Calculated properties

Calculations on the reaction Ru(dmbd)(CO)3* → Ru(CH3C(CH)C(CH2)CH3)(CO)3* + H* on Ru(10-15) (dmbd: 2,3-dimethylbutadiene) with optB88-vdW//rev-vdW-DF2 (remark: this method puts whole depositions too far uphill) yield a ΔE_rxn (species adsorbed separately) of -1.47 eV.